First-principles data

Calculations on the reaction Co(acac)3* → Co(acac)2* + acac* on Al/Co-terminated CoAl(110) (acac: acetylacetonate) with harmonic transition-state theory on RPBE//rev-vdW-DF2 (remark: DFT didn't follow the whole path) yield a common logarithm of the rate constant of the back reaction in s⁻¹ per site, at 300 °C and unit coverages of 7.3 and a log10 of the reaction probability per gas-surface collision at 300 °C of -21.6. Calculations on Mo(NH)(PF3)* → Mo(NH)* + PF3* on the Mo/N-terminated β-Mo2N(001) surface with harmonic transition-state theory on RPBE//rev-vdW-DF2 (remark: the program warned about an electronic state; an earlier saddle may be higher; no saddle was found on the path; further bonds break past the saddle) yield a common logarithm of the rate constant of the back reaction in s⁻¹ per site, at 300 °C and unit coverages of 9.4. With harmonic transition-state theory on rev-vdW-DF2, we obtain for the elementary step AlH(CH3)2* + RhF6* → AlH(CH3)2F* + RhF5* on Al/Rh-terminated RhAl(110) (remark: this method missed its lab check on barriers; a pose with a barely broken bond is lower; only an estimate, as no saddle converged) a common logarithm of the rate constant of the back reaction in s⁻¹ per site, at 300 °C and unit coverages of -22.9. Calculations on the reaction Mo((CH3)3CN)2(N(CH3)2)* → Mo((CH3)3CN)2* + N(CH3)2* on Mo(110) with harmonic transition-state theory on r²SCAN+rVV10//rev-vdW-DF2 (remark: the same calculation in rev-vdW-DF2 missed its lab check on barriers; a ligand is bound by another atom than usual) yield a common logarithm of the rate constant of the back reaction in s⁻¹ per site, at 300 °C and unit coverages of 0.6. Calculations on the reaction SiHN(C(CH3)(NCH(CH3)2))(CH(CH3)2)* → iPr-amd* + SiH* on Ni/Si-terminated NiSi(111) (iPr-amd: N,N'-diisopropylacetamidinate) with harmonic transition-state theory on rev-vdW-DF2 (remark: this method missed its lab check on barriers; the saddle has no imaginary mode on a rigid slab) yield a common logarithm of the rate constant of the back reaction in s⁻¹ per site, at 300 °C and unit coverages of 1.4. With harmonic transition-state theory on optB88-vdW//rev-vdW-DF2, we obtain for SiFN(CH3)2* → N(CH3)2* + SiF* on Si-terminated C54-TiSi2(111) (remark: the same calculation in rev-vdW-DF2 missed its lab check on barriers; a lower minimum than the products' lies just after the saddle) a common logarithm of the rate constant of the back reaction in s⁻¹ per site, at 300 °C and unit coverages of 10.1. Calculations on SiH2I(a) → SiH2(a) + I(a) on the Si-terminated (10-12) face of NbSi2 with harmonic transition-state theory on RPBE//rev-vdW-DF2 (remark: the saddle has no imaginary mode on a rigid slab) yield a common logarithm of the rate constant of the back reaction in s⁻¹ per site, at 300 °C and unit coverages of 7.8. Calculations on O3* dissociation to O2* + O* on O/Ru(0001) with an initial coverage of 9.8 O atoms/nm² (1.02 nm² of surface per periodic cell) with harmonic transition-state theory on rev-vdW-DF2 (remark: this method missed its lab check on clean surfaces' barriers; no saddle was found on the path) yield a common logarithm of the rate constant of the back reaction in s⁻¹ per site, at 300 °C and unit coverages of -5.1 and a log10 of the reactive uptake coefficient at 300 °C, excluding site blocking by the layer of 0.0. With harmonic transition-state theory on rev-vdW-DF2, we obtain for Al(C2H5)2I* → Al(C2H5)I* + C2H5* on Al/Sc-terminated Al3Sc(111) (remark: this method missed its lab check on barriers) a common logarithm of the rate constant of the back reaction in s⁻¹ per site, at 300 °C and unit coverages of 7.3 and a log10 of the reaction probability per gas-surface collision at 300 °C of 0.0. Calculations on AlH3I(ads) → AlH3(ads) + I(ads) on the Cu(111) surface with harmonic transition-state theory on r²SCAN+rVV10//rev-vdW-DF2 (remark: the same calculation in rev-vdW-DF2 missed its lab check on barriers) yield a common logarithm of the rate constant of the back reaction in s⁻¹ per site, at 300 °C and unit coverages of 10.1. Calculations on the reaction SiClI3* → SiClI2* + I* on Si-terminated tetragonal MoSi2(112) with harmonic transition-state theory on RPBE//rev-vdW-DF2 (remark: the saddle is mainly another motion than the bond's breaking; further bonds break past the saddle) yield a common logarithm of the rate constant of the back reaction in s⁻¹ per site, at 300 °C and unit coverages of 8.3 and a log10 of the reaction probability per gas-surface collision at 300 °C of -0.2. Calculations on the surface step SiCl3OC(CH3)(CHC(CH3)(O))* → SiCl2OC(CH3)(CHC(CH3)(O))* + Cl* on the Si-terminated CoSi2(111) surface with harmonic transition-state theory on optB88-vdW//rev-vdW-DF2 (remark: the same calculation in rev-vdW-DF2 missed its lab check on barriers) yield a common logarithm of the rate constant of the back reaction in s⁻¹ per site, at 300 °C and unit coverages of -2.6 and a log10 of the reaction probability per gas-surface collision at 300 °C of -5.3. With harmonic transition-state theory on RPBE//rev-vdW-DF2, we obtain for *SiClOH → *OH + *SiCl on the Si-terminated (112) facet of tetragonal-phase WSi2 (remark: a lower minimum than the products' lies just after the saddle) a common logarithm of the rate constant of the back reaction in s⁻¹ per site, at 300 °C and unit coverages of 6.3. With harmonic transition-state theory on optB88-vdW//rev-vdW-DF2, we obtain for CH3C* → CH3* + C* on Al-terminated Al3Ti(110) (remark: the same calculation in rev-vdW-DF2 missed its lab check on barriers; a lower minimum than the products' lies just after the saddle) a common logarithm of the rate constant of the back reaction in s⁻¹ per site, at 300 °C and unit coverages of 2.3. Calculations on the reaction P2* → 2 P* on Al-terminated θ-CuAl2(001) with harmonic transition-state theory on rev-vdW-DF2 (remark: this method missed its lab check on barriers) yield a common logarithm of the rate constant of the back reaction in s⁻¹ per site, at 300 °C and unit coverages of 1.0. Calculations on the AlH2I* → AlHI* + H* step on the Al-terminated γ-TiAl(110) slab with harmonic transition-state theory on RPBE//rev-vdW-DF2 yield a common logarithm of the rate constant of the back reaction in s⁻¹ per site, at 300 °C and unit coverages of 9.0 and a log10 of the reaction probability per gas-surface collision at 300 °C of 0.0.